Computed values

Calculations on the (11-20) surface of LaPdSi (P63/mmc) (4.2 Å film) with HSE yield a density of states within about 0.2 eV of the Fermi level of 0.736 states/eV per atom.

Calculations on the (010) surface of Ga2SSeTe (Cm) (5.8 Å film) with HISS yield an electron affinity of 3.81 eV.

Calculations on silver incorporated on the magnesium sublattice (Ag$_\text{Mg}$) in In$_{3}$MgCa$_{4}$ (R$\bar{3}$m) (1 of 4 replaced) with HSE yield a density of states within about 0.4 eV of the Fermi level of 0.416 states/eV per atom.

Calculations on HgHI (P1) with HSE06+D3 yield a theoretical smallest direct gap of 2.412 eV.

Calculations on a neutral Hf interstitial in Hf5S6Se2Te2 (Cm) (30-atom cell) with rVV10 (remark: doubtful: it relaxed to a cell whose proportions differ from the given one's by over 8%) yield a density of states within about 0.4 eV of the Fermi level of 0.346 states/eV per atom.

With HSE, we obtain for neutral carbon at an interstitial site (C$_\text{i}$) in Ti$_{5}$NbSi$_{6}$ (Immm) (pure-element reservoirs, 24-atom supercell) (remark: doubtful: it includes the strain energy of another functional's geometry) a formation energy of 1.92 eV.

With r²SCAN, we obtain for the (010) face of GdF$_{3}$ (Pnma) (7.0 Å thick) an ionization potential of 9.28 eV.

Calculations on MgPt5Ag2 (I4/mmm) with vdW-DF3-opt1 yield a density of states within about 0.2 eV of the Fermi level of 0.783 states/eV per atom.

With r²SCAN, we obtain for AlFe$_{3}$Sc$_{2}$ (P6$_{3}$/mmc) a magnetic moment of 0.80 μB/atom.

Calculations on zirconium incorporated on the hafnium sublattice (Zr$_\text{Hf}$) in TaHf$_{2}$Ca$_{3}$N$_{6}$ (C2/m) (1 of 6 replaced) with LDA yield a density of states within about 0.4 eV of the Fermi level of 0.159 states/eV per atom.

Calculations on Al$_{2}$TeSe$_{4}$ (I4/m) with PET-OMat-S (machine-learned potential) yield a bulk modulus of 17 GPa.

Calculations on ZrHfCSi (P4/mmm) with r2SCAN+SOC yield a density of states within about 0.2 eV of the Fermi level of 0.154 states/eV per atom and a mean Fermi velocity of 4.560 10⁵ m/s.

With HSE06+D3(BJ), we obtain for lead incorporated on the indium sublattice (Pb$_\text{In}$) (site 1 of 5) in Ga$_{3}$In$_{5}$Te$_{2}$Se$_{6}$ (P1) (1 of 10 replaced) (remark: doubtful: it includes the strain energy of another functional's geometry) a substitution energy of 1.63 eV.

Calculations on AlAg$_{5}$La$_{6}$ (Cmmm) with HSE yield a theoretical band gap of 0.00 eV.

With r2SCAN+rVV10, we obtain for a sheet of Ta$_{2}$FeS$_{6}$ (C2/m) (2-layer stack) a density of states within about 0.2 eV of the Fermi level of 0.161 states/eV per atom, a spin polarisation near the Fermi level of -16.39 % and a largest spin moment on one atom of 2.497 μB.

Calculations on gallium incorporated on the antimony sublattice (Ga$_\text{Sb}$) (next to 6 Se) in Sb$_{2}$Se$_{2}$Te (R3m) (1 of 14 replaced) with r2SCAN+rVV10 yield a substitution energy of -0.32 eV.

With LDA+U, we obtain for the (001) face of PtNi$_{2}$F$_{8}$ (C2/m) (8.3 Å thick) (remark: not the ground state) an ionization potential of 7.67 eV.

With GGA-PBEsol, we obtain for VFrTe$_{2}$ (C2/c) a volume of 38.6 Å³/atom.

With HISS, we obtain for the (010) face of RhGeTe (Pbca) (9.6 Å thick) a theoretical band gap of 0.00 eV.

With MS1, we obtain for a neutral Mn-on-Ni antisite (site 2 of 2) in MnNi3 (I4/mmm) (32-atom cell) (remark: not the ground state) a largest spin moment on one atom of 3.554 μB.

With GGA-PBEsol, we obtain for Sc$_{2}$La$_{2}$Ge$_{2}$N (I4/mmm) a lowest optical phonon at the zone centre (negative if imaginary) of 86.29 cm⁻¹.

With N12, we obtain for ZrHf$_{3}$Mg$_{3}$ (P6$_{3}$/m) a density of states within about 0.4 eV of the Fermi level of 0.876 states/eV per atom.

Calculations on TaNi4Ga (C2/m) with GGA-PBEsol (remark: without LO-TO splitting) yield a highest zone-center phonon of 275 cm-1.

With PET-OMat-S (machine-learned potential), we obtain for the (010) surface of Ta2Ti3C5 (Immm) (8.7 Å film) a surface energy of 1.46 J/m2.